Calculated properties

Q: What does PBE0-D3(BJ)/SMD//B3LYP-D4 give for the aqueous cleavage of the Ti-O bond of Ti(OH)3-OTi(OH)3 (a cluster model of TiO2) by acid hydrolysis with H3O⁺ (3 further explicit waters, etchant at 1 mol/L, hydrolysis) (remark: this method missed its lab check; the metal has fewer neighbors than in many solids, so may react far more easily than its film; the metal may hold too few waters; ωB97M-V's barriers on metals are below measured ones; forms with a further bridge, which can be much lower, were left out)?
A: The Gibbs energy of activation at 25 °C taken as the largest increase from the reactants or any preceding minimum is 52.7 kJ/mol and the log10 of the pseudo-first-order Eyring rate constant per bond in s⁻¹ at 25 °C and 1 mol/L etchant is 3.6.

Q: What does TASK on r2SCAN geometries give for BAs (F-43m) with Mg on 6.25% of the B sites (2.3×10²¹ cm⁻³) (periodic array of neutral dopants, at the undoped r2SCAN lattice, no spin-orbit coupling) (remark: not checked against measurements)?
A: The change in VBM energy due to doping, with the host atom cores as reference is 0.404 eV, the unfolded weight at the valence band edge E$_{v}$ is 79 %, the Mg contribution to the valence band maximum is 2.1 %, the doping-induced conduction band edge shift (aligned at the host cores) is 0.174 eV, the band-unfolding weight of the CBM state is 90 % and the Mg character at the bottom of the conduction band is 1.2 %.

Q: What does r2SCAN+rVV10 give for an O dangling bond (backed by two Hf) with F in place of the O near the interface of amorphous HfO2 on monolayer WS2 (depth in a-HfO$_{2}$ = 1.4 Å, relative to interface 2) (remark: one site in one model; not checked against measurements)?
A: The passivation reaction energy (negative if exothermic) exchanging atoms with F2 molecules and O2 molecules (Fermi level at mid-gap of monolayer WS2) is -2.34 eV.

Task: estimate the RPBE//r2SCAN+rVV10 result for O-covered Ag(111) at a coverage of 27.8 O atoms/nm², starting from the clean surface (0.86 nm² surface cell) (remark: a rebuilt layer, which a real surface needn't reach; r2SCAN+rVV10 missed its lab check on level shifts; the slab may be too thin).
Answer: WF 5.30 eV and change in surface work function compared with the surface before modification 1.04 eV

Q: What does r2SCAN+rVV10 give for one Br atom on free-standing graphene with a divacancy whose 4 rim atoms each carry one H (where it lands)?
A: The distance along the surface normal from the sheet mid-plane is 2.59 Å, the Bader charge on Br is -0.29 e, the μ_Br (PAW sphere) is 0.12 μ_B, the shortest guest–sheet Br–C distance is 2.19 Å, the maximum atomic displacement in the sheet is 0.28 Å and the total spin magnetic moment is 1 μ_B.

Task: estimate the r2SCAN + one-dimensional multiphonon theory with HSE06 coupling result for a vacancy of C next to interstitial H in C (Fd-3m) (net spin 0 μB at charge +1 and 1 μB at charge 0) (remark: may be a broken-symmetry spin state; other routes probably dominate; such values missed their lab check badly, and real capture can be far faster).
Answer: direct nonradiative multiphonon hole capture cross section at T = 300 K, initial charge state 0 3.2e-15 cm²

Q: What does ωB97X-D3(BJ) give for the reactant complex of the gas-phase protolysis ScBr3 + (CH3)3CNH2 → Sc((CH3)3CNH)Br2 + HBr (singlet)?
A: The hydrogen–bromine distance for the bond that the reaction forms is 3.14 Å and the Mayer bond order (MBO) of the H–Br bond created during the reaction is 0.00.

Q: What does HSE give for an O vacancy with added F near the interface of SiO2 on Si0.75Ge0.25(001) strained to Si (5.6 Å into the amorphous SiO2 from interface 1) (remark: one site in one model; not checked against measurements)?
A: The binding energy of F relative to a free F atom (positive if bound), charge state 0 before and after binding is 4.29 eV, the energy gain upon attaching an isolated fluorine atom with the electron chemical potential at the VBM of Si$_{0.75}$Ge$_{0.25}$ is 5.06 eV, the E$_{bind}$(F) (isolated-atom reference, exothermic positive, E$_{F}$ at midgap of Si$_{0.75}$Ge$_{0.25}$) is 4.61 eV and the E$_{bind}$(F) (isolated-atom reference, exothermic positive, E$_{F}$ = E$_{CBM}$ of Si$_{0.75}$Ge$_{0.25}$) is 4.30 eV.

Q: What does HISS give for self-trapped holes (a peroxide at charge +2) in amorphous In-Ga oxide (In:Ga = 1:5) (localized on atoms within a few Å of an O site at the valence band maximum, initially O–Ga 1.77 and 1.78 Å) (remark: a learned potential made the glass; not checked against measurements, and a related check on crystals missed; a single hole may be bound too weakly; one site in one model)?
A: The effective U parameter (correlation energy) is -0.65 eV.

Q: What does ωB97M-V//ωB97X-D3(BJ) give for the gas-phase dissociative ionization e⁻ + MnCp(C2Me2)(CO) → MnCp(C2Me2)⁺ + CO + 2 e⁻ (C2Me2: 2-butyne) (remark: not checked against measurements; a ground state's spin is unsure)?
A: The thermodynamic energy threshold E$_{thr}$ at 0 K is 6.21 eV.

Task: estimate the HSE06 (relaxed in HSE06) result for interstitial O in a non-crystalline In-Ga-Zn mixed oxide (In:Ga:Zn = 1:1:4 by moles of metal) (site average) (remark: a learned potential made the glass; not checked against measurements; it may sooner change its charge at most sites; a lower hop is often missed).
Answer: lowest single-hop barrier (charge 0, the O-O bond passes to another pair of O) 1.39 eV

Q: What does rev-vdW-DF2 give for a bilayer of GaSe-type GaInS2 (S-Ga-In-S from the bottom) on ZrS2 in AbC CaaC stacking (sites labeled bottom to top, uppercase for anions and lowercase for cations, strained to the same lattice parameter) (remark: not checked against measurements)?
A: The energy relative to AbC AbbA stacking is 76.62 meV per unit cell, the van der Waals gap (distance between facing atomic planes) is 3.585 Å and the ΔV (top vacuum − bottom vacuum) is -232.2 mV.